Calculations on scheelite-type strontium molybdate with HSE06+BSE yield a binding energy Eb of the lowest-energy direct exciton of 1.767 eV, a first bright exciton energy EX of 3.819 eV and a RI at 589 nm (incl. excitons) of 1.977. As measured, it has a refractive index of 1.91 (at 589 nm). With DFT-r2SCAN, we obtain for SrCa2Se3 (P-3m1) a lattice constant a of 4.281 Å, a unit cell dimension c of 10.49 Å, a crystal density of 4.035 g/cm^3 and an average nearest-neighbor distance ⟨dNN⟩ of 3.010 Å. Calculations on Ca2O5Zn3 (No. 160) with OFR2 yield a V/N of 13.9 Å^3/atom. With DFT-PBEsol, we obtain for Sr2Mg2ZnAg3Si4 (Cm) an average DOS within approximately ±0.4 eV of the Fermi level of 0.378 states/eV per atom and a mixing energy relative to SrMgAg2Si2 and SrMgZn2Si2 in the P-3m1 structure of 1.547 meV atom⁻¹. With DFT (LDA), we obtain for CaSe3Sn2 (No. 71) (shear strain of +1.5% between the [001] and [010] directions) a calculated smallest direct gap of 0.543 eV. Calculations on AgAl3Y4 (No. 139) with DFT-r2SCAN yield a crystal density of 4.758 g/cm^3, an average nearest-neighbor distance ⟨dNN⟩ of 3.129 Å, a lattice constant a of 5.096 Å, a unit cell dimension c of 14.63 Å and a ⟨dNN⟩ (Y site, 8-fold coordination) of 3.137 Å. Calculations on CdInPS (No. 160) (uniaxially strained by +2.4% along [0001]) with PET-OMAD-S (machine-learned potential) yield a V/N of 25.4 Å^3/atom. With HSE03+SOC, we obtain for GeInY2 (No. 38) (constrained to the La2InGe lattice) an average DOS within approximately ±0.2 eV of the Fermi level of 0.629 states/eV per atom and a mean carrier speed at the Fermi energy of 3.894 10⁵ m/s. Calculations on CrLiSe2 (No. 160) with DFT-HSE06 yield an elastic tensor component C33 of 104.6 GPa, an elastic tensor component C44 of 3.17 GPa, a maximum local spin moment of 3.132 μ_B and a Poisson's ratio (Hill) of 0.358. Calculations on Y3Zr (No. 221) with rSCAN (remark: doubtful: it includes the strain energy of another functional's geometry) yield a formation energy from the elements of 0.13 eV/atom. With DFT-PBEsol, we obtain for GeHfMgO5 (No. 36) a Hill-averaged shear modulus GH of 67.47 GPa, an isotropic Young's modulus in the Voigt–Reuss–Hill (VRH) scheme of 177.1 GPa, a maximum phonon frequency at Γ (simulation cell) of 756.0 cm-1, a mixing energy relative to MgGe2O5 and MgHf2O5 in the Cmcm structure of 35.20 meV atom⁻¹, a Poisson's ratio (Hill) of 0.312 and a vL (polycrystal) of 6.341 km s⁻¹. With DFT-PBEsol, we obtain for As6Ga8PSb (No. 160) a softest optical mode frequency at q = 0 (negative if unstable) of 29.30 cm-1, an orientation-averaged phonon thermal conductivity at room temperature of 18.67 W/m-K, an in-plane (⊥ c) lattice thermal conductivity at room temperature of 21.14 W/m-K, a c-axis phonon thermal conductivity κph at room temperature of 13.73 W/m-K and an average lattice thermal conductivity of the isotopically pure crystal at room temperature of 19.00 W/m-K. With DFT-PBEsol, we obtain for BaCaFe (P21/m) a softest optical mode frequency at q = 0 (negative if unstable) of 46.48 cm-1. With MS0, we obtain for ScHf4Cu (P4/mmm) a V/N of 20.5 Å^3/atom. With HISS, we obtain for GaMgRu (No. 47) an isotropic aggregate VS of 3.145 km s⁻¹ and a Debye temperature from elastic wave velocities of 400.0 K. With DFT-r2SCAN, we obtain for Zn3SSe2 (I-4m2) (+1.6% biaxial strain in the (001) plane) a strain energy Es of 2.718 meV atom⁻¹ and a mean in-plane stress (negative in compression) of 1.268 GPa.